{"compound": "SnSi3CGe3", "space_group": "R3m", "system": "(11-20) surface, 5.7 Å film", "method": "DFT-LDA", "density of states within about 0.2 eV of the Fermi level [states/eV per atom]": 0.467}
{"compound": "tetragonal NpCu2Ge2", "space_group": "I4/mmm, No. 139", "system": "(100) surface plane, 6.0 Å film", "method": "r2SCAN meta-GGA", "density of states within about 0.2 eV of the Fermi level [states/eV per atom]": 0.487, "spin polarisation near the Fermi level [%]": 27.33, "largest spin moment on one atom [μB]": 3.971}
{"compound": "tetragonal Ti2FeIn", "space_group": "P4/mmm, No. 123", "system": "(110) surface plane, 4.1 Å film", "method": "r2SCAN meta-GGA", "density of states within about 0.2 eV of the Fermi level [states/eV per atom]": 0.949}
{"compound": "orthorhombic ZrCoGa2", "space_group": "Cmcm, No. 63", "system": "(010) surface plane, 9.4 Å film", "method": "r2SCAN+rVV10", "density of states within about 0.2 eV of the Fermi level [states/eV per atom]": 0.750}
{"compound": "tetragonal Cu3In", "space_group": "I4/mmm, No. 139", "system": "(100) surface plane, 3.8 Å film", "method": "r2SCAN meta-GGA", "density of states within about 0.2 eV of the Fermi level [states/eV per atom]": 0.416}
{"compound": "monoclinic CoCuAl", "space_group": "P21/m, No. 11", "method": "vdW-DF-cx", "density of states within about 0.2 eV of the Fermi level [states/eV per atom]": 0.857, "spin polarisation near the Fermi level [%]": -58.00, "largest spin moment on one atom [μB]": 1.352}
{"compound": "Ti3B4", "space_group": "Immm", "system": "(100) surface, 6.0 Å film", "method": "DFT (PBEsol)", "density of states within about 0.2 eV of the Fermi level [states/eV per atom]": 0.575}
{"compound": "Ti2TaMo2", "space_group": "R-3m", "system": "(0001) surface, 13.9 Å film", "method": "LDA (VWN)", "density of states within about 0.2 eV of the Fermi level [states/eV per atom]": 1.224}
{"compound": "NiCd3", "space_group": "Pm-3m", "system": "(111) surface, 4.7 Å film", "method": "BLYP", "remark": "doubtful", "density of states within about 0.2 eV of the Fermi level [states/eV per atom]": 0.634}
{"compound": "tetragonal TiPd", "space_group": "P4/mmm, No. 123", "system": "(110) surface plane, 9.9 Å film", "method": "r2SCAN meta-GGA", "density of states within about 0.2 eV of the Fermi level [states/eV per atom]": 1.477}
{"compound": "orthorhombic Y2Ge5", "space_group": "Pmmn, No. 59", "system": "(100) surface plane, 9.7 Å film", "method": "r2SCAN meta-GGA", "density of states within about 0.2 eV of the Fermi level [states/eV per atom]": 0.433}
{"compound": "CaVGe3", "space_group": "P63/mmc", "system": "(10-10) surface, 21.3 Å film", "method": "HSE06 hybrid DFT", "density of states within about 0.2 eV of the Fermi level [states/eV per atom]": 0.245}
{"compound": "NbGe2", "space_group": "P6422", "method": "WC+SOC", "density of states within about 0.2 eV of the Fermi level [states/eV per atom]": 0.412}
{"compound": "tetragonal ZrTaAg", "space_group": "P4/nmm, No. 129", "system": "(100) surface plane, 5.1 Å film", "method": "r2SCAN meta-GGA", "density of states within about 0.2 eV of the Fermi level [states/eV per atom]": 0.981}
{"compound": "hexagonal Ca3RhIn3Ge2", "space_group": "P-62m, No. 189", "system": "(10-10) surface plane, 19.0 Å film", "method": "HSE06 hybrid DFT", "density of states within about 0.2 eV of the Fermi level [states/eV per atom]": 0.530}
{"compound": "tetragonal CuTiGe", "space_group": "I4/mmm, No. 139", "method": "DFT-LDA", "density of states within about 0.2 eV of the Fermi level [states/eV per atom]": 0.352}
{"compound": "Sn3AsTe2", "space_group": "C2/m", "system": "(001) surface, 6.6 Å film", "method": "DFT (PBEsol)", "density of states within about 0.2 eV of the Fermi level [states/eV per atom]": 0.422}
{"compound": "monoclinic BaAgF6", "space_group": "C2/m, No. 12", "system": "(010) surface plane, 11.5 Å film", "method": "r2SCAN+D3(BJ)", "density of states within about 0.2 eV of the Fermi level [states/eV per atom]": 0.389}
{"compound": "tetragonal Ni4AgAl5", "space_group": "P4/mmm, No. 123", "system": "(110) surface plane, 4.1 Å film", "method": "r2SCAN meta-GGA", "remark": "doubtful", "density of states within about 0.2 eV of the Fermi level [states/eV per atom]": 0.513}
{"compound": "orthorhombic TiNb2Ge6", "space_group": "C222, No. 21", "system": "(001) surface plane, 6.8 Å film", "method": "r2SCAN meta-GGA", "density of states within about 0.2 eV of the Fermi level [states/eV per atom]": 0.933}
{"compound": "orthorhombic La3Y2Au3", "space_group": "Immm, No. 71", "system": "(010) surface plane, 8.0 Å film", "method": "DFT (PBEsol)", "density of states within about 0.2 eV of the Fermi level [states/eV per atom]": 1.262}
{"compound": "Mn4CuS8", "space_group": "F-43m", "system": "(001) surface, 4.6 Å film", "method": "WC", "remark": "not the ground state", "density of states within about 0.2 eV of the Fermi level [states/eV per atom]": 0.311, "spin polarisation near the Fermi level [%]": 69.98, "largest spin moment on one atom [μB]": 3.390}
{"compound": "hexagonal RuCo2Ni", "space_group": "P-6m2, No. 187", "system": "(11-20) surface plane, 5.1 Å film", "method": "DFT (PBEsol)", "density of states within about 0.2 eV of the Fermi level [states/eV per atom]": 1.548, "spin polarisation near the Fermi level [%]": -43.93, "largest spin moment on one atom [μB]": 1.816}
{"compound": "Ta2NiS4", "space_group": "P-3m1", "system": "sheet, 1 layer", "method": "rVV10", "density of states within about 0.2 eV of the Fermi level [states/eV per atom]": 0.534, "spin polarisation near the Fermi level [%]": 27.73, "largest spin moment on one atom [μB]": 0.415, "magnetocrystalline anisotropy (positive for an easy axis) [meV/atom]": -0.034, "magnetocrystalline anisotropy per area of the film (positive for an easy axis) [mJ/m²]": -0.389, "orbital moment of the most magnetic element [μB]": 0.040}